Simulation summary

PBE run on calcite-type ScBO3, O-site N, 16.7% N doping finished: net spin moment of the cell = 1 μB, largest spin moment on one atom = 0.405 μB
PBE run on Al7InGa2P10 (space group Pm) finished: hole mass (harmonic mean over directions) = 0.366 m_e, energy of mixing from In4GaP5 and Al4GaP5 in the R3m structure = 5.429 meV/atom
PBEsol run on layered LiTiO2 (space group R-3m), (11-20) surface, 5.8 Å film finished: work function = 2.91 eV
PBEsol run on Ni2GeSi(100) slab (space group P21), 9.2-Å-thick slab finished: calculated band gap = 0.00 eV
PBEsol run on InGaZnO4 (space group R3m), (11-20) surface, 5.0 Å film finished: ionization potential = 5.86 eV
r2SCAN run on MgAg2(001) slab (space group Immm), 8.8-Å-thick slab finished: calculated band gap = 0.00 eV
PBEsol run on Hf4N3 (space group I4/mmm) finished: lattice constant a = 4.480 Å, lattice constant c = 9.023 Å, density = 13.87 g/cm³, mean distance to the nearest neighbour = 2.205 Å, shortest distance between two atoms = 2.157 Å
PBEsol run on Ti3Co2NiSi3(110) slab (space group Amm2), 5.2-Å-thick slab finished: density of states within about 0.2 eV of the Fermi level = 0.956 states/eV per atom